## blue gold (AuIn2), (3 1 1) surface plane, 11.8 Å slab
DFT-r2SCAN results
E_vac − EF: 4.37 eV

## Ni3Si4 (R-3m), (11-20) surface, 7.2 Å film
DFT-r2SCAN results
E_vac − EF: 5.05 eV

## NiRh3Ru4 (P-6m2), (11-20) surface plane, 6.7 Å slab
DFT-r2SCAN results
E_vac − EF: 4.38 eV

## AlCoLiTa (F-43m), (1 1 0) surface plane, 8.3 Å slab
HISS results
E_vac − EF: 3.48 eV

## CNTaTi (R3m), (11-20) surface plane, 9.2 Å slab
BEEF-vdW results
E_vac − EF: 3.85 eV

## Pt2RuSc3 (P4/mmm), (1 1 0) surface plane, 4.6 Å slab
DFT-r2SCAN results
E_vac − EF: 3.76 eV

## IrMn2Si (F-43m), (1 1 0) surface plane, 4.1 Å slab
DFT (LDA) results
E_vac − EF: 4.49 eV

## Ga4HfV2 (I4/mmm), (1 0 1) surface plane, 4.0 Å slab
DFT-HSE06 results
E_vac − EF: 4.64 eV

## Hf2In5 (P4/mbm), (1 0 0) surface plane, 15.3 Å slab
TASK results
E_vac − EF: 3.48 eV

## Nb2W5 (R-3m), (0001) surface plane, 6.4 Å slab
r2SCAN+SOC results
E_vac − EF: 4.27 eV

## Fe2P2Sr (I4/mmm), (1 0 1) surface plane, 10.7 Å slab
DFT-PBEsol results
E_vac − EF: 4.48 eV

## W3Mo2Ni (Amm2), (110) surface, 7.8 Å film
HISS results
E_vac − EF: 4.30 eV

## CuHf3 (P4/mmm), (1 1 0) surface plane, 8.8 Å slab
rVV10 results
E_vac − EF: 4.27 eV

## BaGa3Pt, (100) thin film, thickness ≈ 11 Å
DFT-HSE06 results
E_vac − EF: 3.59 eV

## Ca2Cu2Si (C2/c), (0 1 0) surface plane, 11.0 Å slab
DFT (LDA) results
E_vac − EF: 3.22 eV

## Co2Nb2Rh (P4/mbm), (1 0 0) surface plane, 13.5 Å slab
DFT-HSE06 results
E_vac − EF: 4.00 eV

## AlIrRuTi (F-43m), (1 1 0) surface plane, 10.7 Å slab
DFT-r2SCAN results
E_vac − EF: 4.56 eV

## In2MgRh3 (P-3m1), (10-10) surface plane, 3.9 Å slab
DFT-HSE06 results
E_vac − EF: 4.41 eV

## FeIr2Pd (R3m), (11-20) surface plane, 6.7 Å slab
DFT-r2SCAN results
E_vac − EF: 4.63 eV

## InPd2RhSn2Y3 (Amm2), (1 1 0) surface plane, 5.3 Å slab
r2SCAN+SOC results
E_vac − EF: 3.59 eV

## CMn2Zn (R-3m), (11-20) surface plane, 5.6 Å slab
HISS results
remark: doubtful
E_vac − EF: 4.08 eV

## Na3VBr6 (C2), (100) surface, 6.7 Å film
DFT-PBEsol results
remark: doubtful: the cells may differ in a second way, such as a distortion that only some of them made, so their differences needn't come from the stated change
E_vac − EF: 4.99 eV

## Nb9Ta (P4/mmm), (1 1 0) surface plane, 9.2 Å slab
HSE12s results
E_vac − EF: 4.74 eV

## Ca5Pd2 (C2/c), (0 0 1) surface plane, 11.3 Å slab
r2SCAN-L results
E_vac − EF: 2.91 eV

## BaInRh2 (P63/mmc), (10-10) surface plane, 12.0 Å slab
r2SCAN+D3(BJ)-ATM results
E_vac − EF: 2.96 eV

## CCrGaTa (P-3m1), (11-20) surface plane, 4.5 Å slab
r2SCAN+rVV10 results
E_vac − EF: 4.05 eV

## AlSn4 (Ccce), (0 0 1) surface plane, 13.2 Å slab
DFT-HSE06 results
E_vac − EF: 4.29 eV

## Ga3Rh (P42/mnm), (1 0 0) surface plane, 16.2 Å slab
r2SCAN+SOC results
E_vac − EF: 4.62 eV

## CuGa4Y5 (P4/mmm), (1 0 1) surface plane, 6.8 Å slab
HISS results
E_vac − EF: 3.56 eV

## hexagonal vanadium disilicide, (11-20) surface plane, 9.8 Å slab
DFT-PBEsol results
E_vac − EF: 4.36 eV
measured: VSi2 (P6222): work function = 3.2 eV (298 K)

## Pt3Pd2Ga (C2/m), (010) surface, 8.4 Å film
DFT-r2SCAN results
E_vac − EF: 5.05 eV

## CN (Pnnm), (0 1 0) surface plane, 13.2 Å slab
DFT-PBEsol results
remark: doubtful
E_vac − EF: 4.16 eV